Relaxed structures from a DFT study of As on Se's site in free-standing monolayer 1T-SnSe2

They can include metastable forms and reference structures, such as a clean host or a free molecule. Learned potentials proposed many of the starting structures, and made any amorphous part.

A slab (AsSe71Sn36, charge +2, net moment 1 μB), relaxed in r2SCAN+rVV10:
108
Lattice="22.8928 0 0 -11.4464 19.8258 0 0 0 19" pbc="T T F"
Se 3.937 4.435 7.5
Se -0.045 4.351 7.573
Se 18.941 4.446 7.591
Se 7.798 4.462 7.578
Se -1.943 7.722 7.642
Se 1.913 7.748 7.597
Se 5.769 7.745 7.659
Se 9.575 7.744 7.714
Se 13.354 7.717 7.739
Se 17.136 7.734 7.703
Se -3.826 11.032 7.743
Se -0.009 11.044 7.721
Se 3.827 11.045 7.735
Se 1.894 1.012 7.783
Se 9.509 1.085 7.827
Se 13.353 1.089 7.838
Se 17.196 1.078 7.845
Se 11.483 4.394 7.762
Se 15.238 4.388 7.762
Se 7.646 11.047 7.768
Se 11.447 11.03 7.773
Se 15.253 11.026 7.758
Se -5.726 14.334 7.812
Se -1.92 14.348 7.806
Se 1.909 14.343 7.804
Se 5.735 14.348 7.826
Se 13.341 14.315 7.811
Se 9.547 14.357 7.845
Se -0.012 17.63 7.843
Se 5.585 1.092 7.903
Se 21.073 1.071 7.903
Se -7.64 17.609 7.863
Se -3.85 17.645 7.863
Se 3.827 17.627 7.853
Se 7.66 17.639 7.895
Se 11.448 17.694 7.94
Sn 2.025 3.4 8.894
Sn 5.965 3.418 9.028
Sn 20.77 3.395 9.054
Sn -0.009 6.646 9.142
Sn 19.042 6.644 9.234
Sn 3.825 6.673 9.154
Sn 7.671 6.656 9.242
Sn 9.608 3.3 9.34
Sn 17.113 3.297 9.347
Sn 11.463 6.619 9.319
Sn 15.25 6.615 9.313
Sn -5.726 9.916 9.317
Sn -1.91 9.932 9.283
Sn 1.903 9.939 9.267
Sn 5.729 9.944 9.305
Sn 9.544 9.922 9.338
Sn 13.354 9.912 9.34
Sn 13.359 3.302 9.384
Sn -3.816 13.217 9.369
Sn -0.003 13.229 9.36
Sn 3.814 13.23 9.372
Sn 7.631 13.227 9.395
Sn 11.433 13.19 9.395
Sn 15.273 13.187 9.374
Sn 13.344 16.425 9.437
Sn -5.728 16.497 9.44
Sn -1.911 16.524 9.423
Sn 1.905 16.521 9.419
Sn 5.721 16.523 9.445
Sn -0.001 19.815 9.422
Sn 3.811 19.815 9.43
Sn 9.542 16.514 9.487
Sn -7.73 19.706 9.495
Sn -3.825 19.818 9.452
Sn 7.636 19.812 9.483
Sn -11.393 19.814 9.593
Se 1.881 5.431 10.636
Se -1.841 5.416 10.735
Se 5.642 5.408 10.729
Se 0.008 8.759 10.81
Se 3.799 8.76 10.827
Se 7.559 2.291 10.88
Se 19.156 2.287 10.906
Se 9.502 5.516 10.865
Se 13.355 5.522 10.922
Se 17.204 5.516 10.863
Se -3.779 8.765 10.863
Se 7.595 8.767 10.883
Se 11.44 8.796 10.911
Se 15.276 8.796 10.901
Se -5.702 12.069 10.937
Se -1.901 12.087 10.918
Se 1.902 12.079 10.912
Se 5.709 12.087 10.94
Se 13.36 12.084 10.947
Se 11.437 2.218 10.976
Se 15.271 2.221 10.981
Se 9.52 12.073 10.961
Se -7.611 15.343 10.996
Se -3.815 15.411 10.993
Se -0.004 15.405 10.982
Se 3.806 15.404 10.993
Se 7.62 15.403 11.023
Se 11.437 15.35 11.023
Se -1.917 18.738 11.013
Se 1.9 18.725 11.007
Se 5.713 18.737 11.033
Se -5.752 18.762 11.036
Se 3.046 2.108 11.11
Se -9.495 18.499 11.113
Se 9.526 18.733 11.099
As 0.704 1.857 11.5

A slab (AsSe71Sn36, charge +2, net moment 1 μB), relaxed in r2SCAN+rVV10:
108
Lattice="22.8928 0 0 -11.4464 19.8258 0 0 0 19" pbc="T T F"
Se 3.897 4.49 7.483
Se 5.858 7.831 7.545
Se 1.83 1.092 7.584
Se 5.759 1.084 7.604
Se 7.689 4.421 7.649
Se 11.409 17.491 7.604
Se 9.594 7.721 7.697
Se 11.457 11.014 7.728
Se 7.637 11.061 7.746
Se 13.36 14.284 7.704
Se -7.639 17.591 7.652
Se -3.789 17.603 7.745
Se 9.578 1.092 7.763
Se -0.093 4.436 7.792
Se 11.491 4.394 7.786
Se 13.376 7.697 7.778
Se 17.162 7.693 7.828
Se -3.803 11.006 7.82
Se 3.78 11.009 7.82
Se 15.272 11.001 7.76
Se -5.709 14.305 7.753
Se -1.887 14.301 7.83
Se 9.51 14.318 7.767
Se 13.388 1.094 7.88
Se 20.993 1.194 7.932
Se 15.302 4.386 7.883
Se 1.82 7.598 7.89
Se -1.93 7.706 7.873
Se -0.003 10.981 7.87
Se 1.905 14.317 7.872
Se 5.706 14.337 7.855
Se 0.025 17.617 7.85
Se 3.82 17.64 7.906
Se 7.616 17.667 7.88
Se 17.191 1.118 7.95
Se 19.134 4.366 7.973
Sn 2.048 3.365 8.894
Sn 4.037 6.765 8.989
Sn 5.783 3.284 9.146
Sn 11.415 19.596 9.07
Sn 7.692 6.621 9.217
Sn 13.367 16.476 9.242
Sn -7.605 19.802 9.153
Sn 9.567 3.297 9.318
Sn 11.457 6.61 9.338
Sn 9.555 9.923 9.297
Sn 13.354 9.914 9.335
Sn 5.753 9.978 9.316
Sn -7.629 13.215 9.318
Sn 11.446 13.205 9.308
Sn -5.709 16.512 9.297
Sn -3.797 19.813 9.287
Sn 13.362 3.303 9.437
Sn 15.233 6.612 9.417
Sn -1.931 9.92 9.447
Sn 1.896 9.908 9.446
Sn 17.15 9.937 9.38
Sn -3.816 13.218 9.382
Sn -0.001 13.213 9.445
Sn 3.805 13.223 9.435
Sn 7.631 13.225 9.383
Sn -1.9 16.514 9.395
Sn 9.503 16.479 9.364
Sn 0.009 19.821 9.421
Sn 15.261 -0.001 9.51
Sn 19.069 0.012 9.529
Sn 17.166 3.313 9.537
Sn -0.153 6.582 9.497
Sn 18.989 6.648 9.458
Sn 1.905 16.52 9.469
Sn 5.711 16.524 9.469
Sn -1.89 3.357 9.621
Se 3.735 2.227 10.634
Se 5.59 5.497 10.702
Se -9.583 18.83 10.746
Se 7.569 2.226 10.834
Se 7.618 8.775 10.839
Se -5.771 18.761 10.824
Se 9.472 5.511 10.877
Se 3.861 8.699 10.855
Se 11.424 8.82 10.902
Se 9.552 12.103 10.912
Se 13.345 12.136 10.898
Se -5.758 12.157 10.944
Se -3.846 15.437 10.939
Se 11.474 15.441 10.87
Se -7.655 15.473 10.871
Se -1.954 18.741 10.947
Se 9.66 18.747 10.932
Se 11.403 2.217 10.975
Se 13.3 5.527 10.982
Se 0.025 8.767 11.037
Se 15.233 8.84 10.955
Se -3.871 8.872 11.008
Se -1.918 12.115 11.007
Se 1.917 12.091 11.023
Se 5.736 12.089 10.971
Se -0.021 15.417 11.018
Se 3.815 15.402 11.041
Se 7.658 15.409 10.999
Se 1.883 18.723 11.049
Se 15.238 2.211 11.076
Se 19.086 2.192 11.14
Se 1.446 4.895 11.11
Se 17.105 5.546 11.055
Se -2.074 5.666 11.13
Se 5.735 18.704 11.084
As 0.06 2.992 11.517

A slab (AsSe71Sn36, charge +2, net moment 3 μB), relaxed in r2SCAN+rVV10:
108
Lattice="22.8928 0 0 -11.4464 19.8258 0 0 0 19" pbc="T T F"
Se 1.92 1.093 7.908
Se 5.722 1.103 7.941
Se 20.972 1.093 7.914
Se 0 4.42 7.908
Se 3.878 4.44 7.867
Se 7.654 4.416 7.938
Se 15.243 4.414 7.944
Se 19.016 4.439 7.874
Se -1.908 7.706 7.942
Se 1.909 7.707 7.941
Se 5.745 7.723 7.937
Se 17.15 7.72 7.938
Se 9.538 14.296 7.942
Se 13.355 14.294 7.936
Se -7.633 17.623 7.941
Se 11.446 17.551 7.872
Se 9.54 1.106 7.958
Se 13.359 1.105 7.964
Se 17.173 1.102 7.952
Se 11.449 4.414 7.961
Se 9.549 7.714 7.965
Se 13.347 7.712 7.965
Se -3.817 11.01 7.953
Se 0.002 11.008 7.951
Se 3.82 11.011 7.958
Se 7.64 11.01 7.96
Se 11.447 11.004 7.964
Se 15.254 11.008 7.954
Se -5.726 14.317 7.952
Se -1.906 14.318 7.95
Se 1.912 14.318 7.955
Se 5.729 14.319 7.963
Se -3.819 17.626 7.95
Se 0.003 17.625 7.955
Se 3.824 17.627 7.96
Se 7.634 17.624 7.951
Sn 2.024 3.371 9.385
Sn 20.871 3.371 9.391
Sn 11.448 19.691 9.39
Sn 5.771 3.308 9.499
Sn 9.552 3.304 9.535
Sn 13.343 3.303 9.54
Sn 17.124 3.309 9.51
Sn 0.001 6.637 9.525
Sn 3.844 6.646 9.499
Sn 7.646 6.616 9.536
Sn 15.249 6.616 9.538
Sn 19.051 6.647 9.503
Sn -5.728 9.923 9.53
Sn -1.906 9.929 9.534
Sn 1.908 9.929 9.535
Sn 5.73 9.923 9.534
Sn -7.623 13.205 9.529
Sn -3.809 13.22 9.53
Sn 0.001 13.222 9.535
Sn 3.811 13.22 9.538
Sn 7.626 13.206 9.538
Sn 11.448 13.2 9.536
Sn -5.707 16.513 9.532
Sn -1.901 16.518 9.534
Sn 1.904 16.518 9.54
Sn 5.71 16.513 9.545
Sn 9.52 16.478 9.507
Sn 13.375 16.477 9.501
Sn -7.605 19.811 9.524
Sn -3.8 19.817 9.535
Sn 0.001 19.819 9.538
Sn 3.803 19.817 9.546
Sn 7.608 19.812 9.534
Sn 11.448 6.609 9.556
Sn 9.541 9.911 9.556
Sn 13.354 9.911 9.553
As 0.002 2.204 10.92
Se 3.792 2.219 11.066
Se 7.622 2.201 11.111
Se 11.446 2.197 11.125
Se 15.271 2.202 11.12
Se 19.104 2.221 11.075
Se -1.909 5.48 11.069
Se 1.912 5.478 11.066
Se 5.706 5.496 11.084
Se 9.532 5.499 11.123
Se 13.363 5.5 11.125
Se 17.189 5.498 11.09
Se -3.809 8.806 11.111
Se 0.001 8.806 11.112
Se 3.811 8.803 11.111
Se 7.621 8.808 11.122
Se 11.448 8.812 11.133
Se 15.274 8.81 11.12
Se -5.717 12.118 11.116
Se -1.906 12.116 11.114
Se 1.906 12.115 11.117
Se 5.719 12.116 11.124
Se 9.538 12.125 11.123
Se 13.36 12.126 11.119
Se -7.631 15.426 11.109
Se -3.813 15.42 11.113
Se -0.001 15.419 11.117
Se 3.814 15.419 11.122
Se 7.636 15.426 11.119
Se 11.45 15.439 11.087
Se -9.563 18.735 11.067
Se -5.727 18.725 11.111
Se -1.908 18.721 11.117
Se 1.907 18.721 11.123
Se 5.73 18.726 11.123
Se 9.569 18.736 11.073

A slab (AsSe71Sn36, net moment 1 μB), relaxed in r2SCAN+rVV10:
108
Lattice="22.8928 0 0 -11.4464 19.8258 0 0 0 19" pbc="T T F"
Se 0.017 4.462 7.835
Se 1.93 1.079 7.94
Se 20.955 1.055 7.869
Se 19.075 4.405 7.924
Se -1.916 7.728 7.934
Se 1.924 7.728 7.926
Se -0.003 11.03 7.948
Se 3.821 11.022 7.948
Se 5.717 1.1 8.008
Se 9.53 1.101 8.006
Se 13.348 1.103 7.992
Se 17.16 1.097 7.963
Se 3.803 4.394 7.979
Se 7.623 4.399 7.992
Se 11.447 4.4 7.991
Se 15.268 4.402 7.976
Se 5.732 7.704 7.962
Se 9.544 7.702 7.98
Se 13.36 7.704 7.982
Se 17.17 7.707 7.965
Se -3.823 11.025 7.973
Se 7.639 11.011 7.964
Se 11.454 11.012 7.982
Se 15.263 11.015 7.984
Se -5.728 14.328 7.997
Se -1.917 14.331 7.981
Se 1.902 14.328 7.964
Se 5.724 14.319 7.958
Se 9.549 14.318 7.977
Se 13.352 14.328 7.997
Se -7.635 17.624 8.008
Se -3.825 17.63 8.004
Se -0.01 17.631 7.989
Se 3.808 17.624 7.968
Se 7.63 17.606 7.955
Se 11.448 17.647 8.01
Sn -1.86 3.287 9.386
Sn 1.856 3.315 9.503
Sn 17.187 3.293 9.535
Sn -3.798 6.605 9.52
Sn 0.009 6.615 9.48
Sn 3.81 6.618 9.532
Sn -1.903 9.92 9.528
Sn 1.908 9.919 9.515
Sn 5.722 9.915 9.531
Sn -0.001 13.222 9.54
Sn 3.816 13.22 9.531
Sn 7.629 13.215 9.54
Sn 5.723 16.521 9.538
Sn 7.642 19.817 9.517
Sn 3.787 0.011 9.582
Sn 7.619 0.002 9.59
Sn 11.443 -0.001 9.575
Sn 22.866 0.033 9.561
Sn 5.707 3.303 9.575
Sn 9.535 3.304 9.572
Sn 13.361 3.301 9.565
Sn 7.629 6.607 9.557
Sn 11.45 6.606 9.562
Sn 15.272 6.603 9.554
Sn -5.717 9.91 9.551
Sn 9.541 9.91 9.551
Sn 13.358 9.909 9.56
Sn -7.631 13.218 9.567
Sn -3.817 13.223 9.562
Sn 11.447 13.216 9.564
Sn -9.543 16.529 9.587
Sn -5.732 16.53 9.586
Sn -1.913 16.526 9.571
Sn 1.906 16.523 9.551
Sn 9.532 16.519 9.56
Sn 3.817 19.82 9.554
As 0.016 2.196 11.145
Se 3.793 2.21 11.148
Se 11.454 2.205 11.15
Se 15.288 2.203 11.133
Se 19.145 2.199 11.078
Se -1.869 5.471 11.056
Se 1.899 5.546 11.086
Se 5.711 5.517 11.128
Se 9.54 5.51 11.139
Se 13.367 5.504 11.136
Se 17.202 5.494 11.108
Se -3.798 8.795 11.113
Se 0.001 8.807 11.082
Se 3.815 8.824 11.101
Se 7.627 8.814 11.121
Se 11.449 8.808 11.134
Se 15.274 8.803 11.13
Se -5.717 12.105 11.138
Se -1.904 12.113 11.12
Se 1.909 12.113 11.105
Se 5.72 12.113 11.11
Se 9.533 12.11 11.126
Se 13.357 12.107 11.139
Se -3.816 15.418 11.149
Se 0.003 15.417 11.13
Se 3.817 15.417 11.116
Se 7.619 15.403 11.12
Se 11.437 15.413 11.145
Se 1.911 18.722 11.137
Se 5.729 18.728 11.111
Se 9.497 18.697 11.126
Se 7.626 2.213 11.158
Se -7.632 15.407 11.158
Se -9.533 18.715 11.165
Se -5.735 18.732 11.16
Se -1.908 18.725 11.155

A slab (AsSe71Sn36, net moment 1 μB), relaxed in r2SCAN+rVV10:
108
Lattice="22.8928 0 0 -11.4464 19.8258 0 0 0 19" pbc="T T F"
Se 1.949 1.08 7.915
Se 5.738 1.101 7.922
Se 9.544 1.1 7.913
Se 13.354 1.1 7.915
Se 17.162 1.101 7.927
Se 20.957 1.094 7.933
Se -0.006 4.428 7.939
Se 3.827 4.411 7.928
Se 7.634 4.408 7.917
Se 11.445 4.408 7.913
Se 15.255 4.409 7.917
Se 19.054 4.419 7.924
Se -1.91 7.714 7.928
Se 1.91 7.714 7.926
Se 5.725 7.711 7.918
Se 9.539 7.711 7.914
Se 13.352 7.711 7.914
Se 17.164 7.714 7.918
Se -3.814 11.015 7.915
Se 0.001 11.014 7.917
Se 3.815 11.016 7.915
Se 7.632 11.015 7.913
Se 11.446 11.015 7.914
Se 15.26 11.015 7.913
Se -5.719 14.315 7.913
Se -1.905 14.317 7.912
Se 1.908 14.318 7.913
Se 5.721 14.318 7.915
Se 9.54 14.318 7.919
Se 13.354 14.316 7.917
Se -7.623 17.611 7.922
Se -3.811 17.621 7.913
Se 0.002 17.622 7.912
Se 3.816 17.622 7.917
Se 7.627 17.618 7.925
Se 11.447 17.614 7.928
Sn 11.448 -0.002 9.49
Sn 1.972 3.323 9.503
Sn 5.748 3.298 9.505
Sn 9.545 3.302 9.491
Sn 13.345 3.303 9.492
Sn 17.139 3.3 9.507
Sn 20.906 3.346 9.5
Sn -3.827 6.636 9.507
Sn 0.002 6.611 9.511
Sn 3.822 6.628 9.508
Sn 7.634 6.611 9.495
Sn 11.445 6.611 9.492
Sn 15.255 6.613 9.495
Sn -5.726 9.922 9.492
Sn -1.908 9.917 9.497
Sn 1.908 9.917 9.496
Sn 5.725 9.919 9.492
Sn 9.539 9.913 9.492
Sn 13.352 9.914 9.492
Sn -7.626 13.214 9.491
Sn -3.813 13.217 9.489
Sn 0.001 13.218 9.49
Sn 3.815 13.217 9.491
Sn 7.627 13.214 9.492
Sn 11.446 13.215 9.495
Sn -9.522 16.505 9.505
Sn -5.716 16.516 9.493
Sn -1.905 16.52 9.488
Sn 1.907 16.52 9.49
Sn 5.72 16.518 9.496
Sn 9.525 16.508 9.508
Sn -7.622 19.82 9.498
Sn -3.807 19.822 9.493
Sn 3.811 19.823 9.497
Sn 7.628 19.822 9.508
Sn 11.459 19.768 9.501
As -0.004 2.208 10.899
Se 3.867 2.194 11.087
Se 7.655 2.202 11.075
Se 11.446 2.202 11.069
Se 15.237 2.204 11.078
Se 19.027 2.204 11.088
Se -1.934 5.548 11.088
Se 1.93 5.543 11.087
Se 5.731 5.509 11.073
Se 9.542 5.508 11.068
Se 13.349 5.508 11.069
Se 17.16 5.513 11.073
Se -3.829 8.832 11.078
Se 0 8.821 11.077
Se 3.827 8.83 11.076
Se 7.633 8.814 11.068
Se 11.446 8.812 11.068
Se 15.259 8.816 11.068
Se -5.722 12.117 11.069
Se -1.907 12.12 11.069
Se 1.908 12.119 11.069
Se 5.723 12.116 11.069
Se 9.537 12.114 11.068
Se 13.356 12.114 11.068
Se -7.619 15.401 11.075
Se -3.81 15.417 11.067
Se 0.001 15.419 11.067
Se 3.812 15.418 11.069
Se 7.621 15.402 11.076
Se 11.448 15.414 11.073
Se -9.506 18.687 11.086
Se -5.711 18.718 11.07
Se -1.902 18.721 11.068
Se 1.904 18.721 11.069
Se 5.714 18.72 11.076
Se 9.517 18.69 11.086

A slab (AsSe71Sn36, net moment 1 μB), relaxed in r2SCAN+rVV10:
108
Lattice="22.8928 0 0 -11.4464 19.8258 0 0 0 19" pbc="T T F"
Se -0.148 4.505 7.619
Se 18.865 4.471 7.778
Se 1.94 7.779 7.828
Se 2.009 0.911 7.857
Se 3.828 4.37 7.893
Se 17.098 7.727 7.935
Se -1.946 7.752 7.857
Se 0.003 11.063 7.933
Se 15.189 4.389 8.021
Se 5.743 7.711 7.985
Se 9.51 7.684 8.049
Se 13.307 7.696 8.026
Se -3.827 11.027 7.961
Se 7.635 11.032 8.04
Se 11.427 11 8.047
Se 15.229 10.997 8.003
Se 3.856 11.073 7.977
Se -5.711 14.298 8.015
Se -1.901 14.335 8.012
Se 13.335 14.272 8.034
Se 1.937 14.364 8.028
Se -7.601 17.55 8.034
Se 5.713 1.055 8.1
Se 9.526 1.099 8.119
Se 13.352 1.093 8.099
Se 17.215 1.089 8.072
Se 21.16 1.099 8.138
Se 7.611 4.381 8.055
Se 11.388 4.38 8.085
Se 5.76 14.367 8.067
Se 9.558 14.355 8.094
Se -3.81 17.624 8.068
Se 0.021 17.647 8.077
Se 3.847 17.645 8.089
Se 7.702 17.667 8.129
Se 11.453 17.684 8.163
Sn 1.724 3.336 8.965
Sn 20.755 3.447 9.177
Sn 0.018 6.692 9.359
Sn 19.04 6.655 9.441
Sn 3.782 6.657 9.491
Sn -1.906 9.946 9.493
Sn 1.915 9.95 9.492
Sn 5.711 3.305 9.588
Sn 17.097 3.303 9.572
Sn 7.599 6.601 9.617
Sn 11.413 6.595 9.638
Sn 15.226 6.608 9.571
Sn 5.719 9.939 9.579
Sn 9.519 9.898 9.629
Sn 13.335 9.893 9.608
Sn 17.162 9.904 9.553
Sn -3.805 13.209 9.576
Sn 0.013 13.235 9.568
Sn 3.833 13.247 9.603
Sn 7.646 13.237 9.645
Sn 11.436 13.185 9.644
Sn 15.278 13.169 9.596
Sn 13.383 16.419 9.633
Sn -5.704 16.474 9.627
Sn -1.897 16.518 9.632
Sn 1.925 16.536 9.646
Sn -7.633 19.71 9.61
Sn 15.281 0.005 9.67
Sn 19.148 0.023 9.702
Sn 9.503 3.288 9.687
Sn 13.312 3.3 9.661
Sn 9.588 16.544 9.727
Sn 5.757 16.553 9.68
Sn -3.821 19.796 9.693
Sn 0.001 19.82 9.684
Sn -11.224 19.817 9.823
Se -1.832 5.424 10.909
Se 1.845 5.566 10.899
Se -0.029 8.8 11.027
Se 19.163 2.33 11.087
Se 5.617 5.509 11.143
Se 17.204 5.521 11.086
Se -3.776 8.764 11.082
Se 3.798 8.829 11.097
Se -1.899 12.095 11.126
Se 1.908 12.113 11.133
Se 15.28 2.228 11.226
Se 9.485 5.501 11.224
Se 13.355 5.521 11.205
Se 7.578 8.79 11.185
Se 11.437 8.796 11.204
Se 15.267 8.789 11.153
Se -5.687 12.06 11.158
Se 5.718 12.124 11.187
Se 9.527 12.091 11.22
Se 13.363 12.074 11.19
Se -7.583 15.31 11.196
Se -3.806 15.379 11.193
Se 0.017 15.405 11.195
Se 3.825 15.425 11.22
Se 11.472 15.352 11.248
Se -5.726 18.668 11.226
Se 1.924 18.726 11.246
As 1.119 2.241 11.26
Se 7.546 2.197 11.262
Se 11.412 2.2 11.264
Se 7.661 15.438 11.257
Se -9.395 18.474 11.287
Se -1.898 18.711 11.252
Se 5.764 18.773 11.259
Se 9.603 18.791 11.308
Se 3.5 1.924 11.381

A slab (AsSe71Sn36, charge +1), relaxed in r2SCAN+rVV10:
108
Lattice="22.8928 0 0 -11.4464 19.8258 0 0 0 19" pbc="T T F"
Se -0.14 4.491 7.609
Se 18.867 4.474 7.758
Se -1.949 7.746 7.835
Se 1.943 7.792 7.807
Se 2.008 0.894 7.873
Se 3.837 4.357 7.887
Se 17.101 7.738 7.923
Se -3.834 11.028 7.948
Se 0.01 11.068 7.915
Se 7.624 4.392 8.021
Se 15.182 4.388 8.011
Se 5.74 7.709 7.972
Se 9.517 7.701 8.046
Se 13.304 7.699 8.022
Se 7.645 11.036 8.047
Se 15.231 11.003 8.004
Se 3.853 11.076 7.969
Se -5.719 14.299 8.019
Se -1.901 14.346 8.007
Se 1.937 14.367 8.024
Se 5.708 1.071 8.108
Se 9.521 1.096 8.116
Se 13.355 1.099 8.098
Se 17.215 1.083 8.069
Se 21.177 1.104 8.149
Se 11.398 4.385 8.077
Se 11.423 11.004 8.056
Se 13.337 14.283 8.052
Se 5.767 14.374 8.076
Se 9.556 14.353 8.111
Se -7.606 17.552 8.053
Se -3.809 17.623 8.071
Se 0.012 17.645 8.077
Se 3.854 17.646 8.093
Se 7.698 17.662 8.143
Se 11.456 17.681 8.183
Sn 1.726 3.324 8.975
Sn 20.751 3.447 9.157
Sn 0.02 6.689 9.331
Sn 19.04 6.656 9.419
Sn 5.737 3.317 9.534
Sn 3.779 6.667 9.468
Sn -1.905 9.947 9.472
Sn 17.163 9.906 9.542
Sn 1.913 9.956 9.473
Sn 17.095 3.301 9.56
Sn 7.604 6.607 9.603
Sn 11.418 6.598 9.632
Sn 15.229 6.609 9.56
Sn 5.718 9.945 9.575
Sn 9.52 9.901 9.635
Sn 13.337 9.895 9.611
Sn -3.805 13.209 9.57
Sn 0.011 13.238 9.558
Sn 3.833 13.25 9.602
Sn 15.279 13.168 9.606
Sn -5.706 16.472 9.637
Sn -1.897 16.517 9.632
Sn 1.925 16.535 9.647
Sn -7.639 19.711 9.637
Sn 15.283 0.004 9.67
Sn 19.147 0.021 9.711
Sn 9.509 3.29 9.674
Sn 13.313 3.301 9.654
Sn 7.645 13.239 9.658
Sn 11.435 13.185 9.662
Sn 13.382 16.415 9.654
Sn 9.587 16.541 9.747
Sn 5.755 16.551 9.691
Sn -3.819 19.791 9.693
Sn 0.004 19.818 9.683
Sn -11.224 19.812 9.843
Se -1.825 5.402 10.884
Se 1.854 5.576 10.878
Se -0.021 8.799 11.001
Se 19.163 2.336 11.076
Se 5.605 5.467 11.107
Se 17.215 5.524 11.07
Se -3.774 8.758 11.063
Se 3.788 8.83 11.082
Se 15.279 8.787 11.147
Se -1.896 12.092 11.114
Se 1.901 12.102 11.122
Se 7.511 2.211 11.237
Se 15.27 2.23 11.218
Se 9.486 5.502 11.211
Se 13.355 5.514 11.197
Se 7.575 8.785 11.184
Se 11.43 8.79 11.205
Se -5.685 12.049 11.155
Se 5.716 12.124 11.191
Se 9.52 12.078 11.233
Se 13.368 12.072 11.201
Se -7.582 15.305 11.211
Se -3.795 15.38 11.194
Se 0.01 15.403 11.192
Se 3.825 15.425 11.225
Se -5.718 18.675 11.236
Se 1.926 18.729 11.246
As 1.096 2.241 11.269
Se 11.414 2.203 11.258
Se 11.473 15.349 11.269
Se 7.651 15.438 11.273
Se -9.403 18.464 11.305
Se -1.9 18.708 11.252
Se 5.758 18.768 11.264
Se 9.606 18.797 11.323
Se 3.48 1.933 11.391

A slab (AsSe71Sn36, charge +1), relaxed in r2SCAN+rVV10:
108
Lattice="22.8928 0 0 -11.4464 19.8258 0 0 0 19" pbc="T T F"
Se 0.155 4.503 7.633
Se 4.026 4.48 7.788
Se -1.931 7.793 7.838
Se 20.889 0.897 7.852
Se 19.063 4.363 7.89
Se 1.948 7.745 7.881
Se 5.783 7.735 7.941
Se -0.006 11.063 7.95
Se 7.706 4.387 8.017
Se 15.281 4.387 8.01
Se 9.582 7.694 8.004
Se 13.381 7.696 8.016
Se 17.169 7.707 7.968
Se 3.826 11.02 7.971
Se 7.652 10.997 7.989
Se 11.468 11.002 8.018
Se 15.259 11.036 8.02
Se -3.839 11.075 7.977
Se 1.897 14.337 8.019
Se 5.71 14.291 8.006
Se 9.553 14.283 8.017
Se -1.931 14.363 8.038
Se 7.603 17.546 8.021
Se 5.679 1.087 8.081
Se 9.535 1.096 8.098
Se 13.368 1.092 8.103
Se 17.18 1.072 8.085
Se 11.494 4.379 8.061
Se -5.757 14.377 8.066
Se 13.342 14.359 8.079
Se -3.85 17.647 8.098
Se -0.015 17.64 8.08
Se 3.802 17.616 8.056
Se -7.692 17.671 8.136
Se 1.721 1.116 8.157
Se 11.439 17.69 8.16
Sn -1.722 3.317 8.956
Sn 2.147 3.45 9.187
Sn -0.019 6.691 9.378
Sn 17.168 3.311 9.534
Sn -3.775 6.669 9.488
Sn 3.855 6.657 9.458
Sn 1.906 9.948 9.516
Sn -1.912 9.957 9.504
Sn 5.803 3.302 9.579
Sn 9.584 3.301 9.65
Sn 7.668 6.61 9.563
Sn 11.479 6.599 9.606
Sn 15.292 6.606 9.582
Sn -5.717 9.946 9.565
Sn 5.732 9.907 9.554
Sn 9.559 9.896 9.583
Sn 13.375 9.901 9.596
Sn -7.645 13.24 9.631
Sn -3.832 13.25 9.608
Sn -0.01 13.237 9.583
Sn 3.806 13.208 9.58
Sn 7.616 13.167 9.581
Sn 11.459 13.186 9.62
Sn 9.511 16.415 9.62
Sn 1.898 16.514 9.633
Sn 5.705 16.468 9.614
Sn 7.632 19.704 9.601
Sn 3.748 0.021 9.718
Sn 7.612 0.003 9.678
Sn 13.39 3.29 9.655
Sn -1.924 16.534 9.657
Sn 13.306 16.543 9.723
Sn -5.754 16.551 9.687
Sn -0.003 19.817 9.679
Sn 3.818 19.788 9.674
Sn 11.221 19.814 9.831
Se 1.829 5.397 10.923
Se -1.858 5.576 10.905
Se 0.02 8.804 11.044
Se 3.737 2.329 11.096
Se 5.692 5.524 11.092
Se 17.28 5.467 11.103
Se -3.8 8.835 11.095
Se 3.786 8.763 11.097
Se 7.63 8.792 11.142
Se -1.907 12.107 11.144
Se 1.903 12.102 11.142
Se 7.634 2.229 11.226
Se 11.488 2.205 11.248
Se 15.383 2.203 11.223
Se 9.551 5.517 11.187
Se 13.409 5.504 11.189
Se 11.469 8.794 11.172
Se 15.31 8.788 11.159
Se -5.727 12.126 11.18
Se 5.699 12.056 11.154
Se 9.533 12.075 11.169
Se 13.369 12.079 11.195
Se 7.588 15.306 11.183
Se 11.417 15.348 11.235
Se -3.83 15.426 11.228
Se -0.008 15.409 11.205
Se 3.804 15.385 11.191
Se 1.905 18.709 11.244
Se 5.721 18.67 11.21
As -1.13 2.243 11.26
Se -7.659 15.436 11.254
Se 9.395 18.463 11.277
Se -1.922 18.73 11.251
Se -9.614 18.793 11.314
Se -5.758 18.763 11.268
Se 19.381 1.922 11.367
